Computed values

With r2SCAN+rVV10, we obtain for a single O2 molecule on suspended graphene with a two-atom vacancy surrounded by 4 N dopants substituting the rim carbons (in the physisorbed state) (remark: the molecule can also react with the sheet) an out-of-plane distance of the mass center from the middle plane of the sheet of 2.67 angstrom, a lateral center-of-mass offset from the defect center of 0.18 angstrom, an acute angle between the molecule's axis and the sheet's normal of 83 degrees, a net Bader charge on the molecule of -0.02 e, a shortest O(molecule)–N(sheet) distance of 3.06 angstrom and a shortest O(molecule)–C(sheet) distance of 3.25 angstrom.